Calculated properties

Calculations on a nearest-neighbor P_{Si}–Vac_{Si} pair in low quartz (SiO2) (charge -3, atom: Si with 5 O at 1.63 to 1.83 Å, 1.8 Å from the defect) with r2SCAN ΔSCF (remark: such values missed their lab check; the frozen core may make Si's shifts 10 to 20% too large) yield a screening contribution to the Si 2p binding-energy shift with respect to the pristine crystal of -0.21 eV.

With PBEsol ΔSCF on HSE06 geometries, we obtain for a Si atom (bonded to 3 Si at 2.35 to 2.49 Å; 2.0 Å from the defect's centre; 7.8 Å into the Si from the interface) at a Si vacancy (charge 0; 8.8 Å into the Si from the interface) in a stack of SiO2-covered Si(001) (model #3) (remark: atoms' shifts narrowly missed their lab check; one small model of the interface; the frozen core made Si's shifts 12% too large in test molecules) a final-state relaxation contribution to the Si 2p BE shift vs. the same atom with no defect of -0.42 eV.

With r2SCAN ΔSCF, we obtain for a nearest-neighbor Ge_{Si}–H_{i} pair in c-Si (charge +1, atom: Si with 1 H at 1.56 Å and 3 Si at 2.33 to 2.34 Å, 1.6 Å from the defect) (remark: such values missed their lab check; one k-point can split like atoms by about 0.3 eV; the frozen core may make Si's shifts 10 to 20% too large; less sure, as charge may have moved towards the hole) a screening contribution to the Si 2p binding-energy shift with respect to the pristine crystal of 0.00 eV.

Calculations on a Si atom (bonded to 4 O at 1.59 to 1.82 Å; 2.9 Å from the defect's centre; 6.1 Å into the amorphous SiO2 from the interface) at an O vacancy (charge +2; 4.6 Å into the amorphous SiO2 from the interface) in a stack of Hf0.5Zr0.5O2 (orthorhombic, (100) orientation) on SiO2 (amorphous) with PBEsol ΔSCF on HSE06 geometries (remark: atoms' shifts narrowly missed their lab check; one small model of the interface; the alloy is an ordered stand-in; atoms move off their sites; the frozen core made Si's shifts 12% too large in test molecules) yield a final-state relaxation contribution to the Si 2p BE shift vs. the same atom with no defect of -0.13 eV.

Calculations on a Si atom (bonded to 3 N at 1.71 to 1.75 Å and 1 Si at 2.33 Å; 0.0 Å from the defect's centre; 5.4 Å into the amorphous Si3N4 from the interface) at a Si dangling bond (backed by three N) (charge -1; 5.4 Å into the amorphous Si3N4 from the interface) in a stack of model structure 2 for Si3N4 capped with SiO2 with PBEsol ΔSCF on HSE06 geometries (remark: atoms' shifts narrowly missed their lab check; one small model of the interface; the defect has rebonded away from its first site; the frozen core made Si's shifts 12% too large in test molecules) yield a final-state relaxation component of the silicon 2p photoemission shift from the average line inside the amorphous Si3N4 before the defect is introduced of -0.13 eV.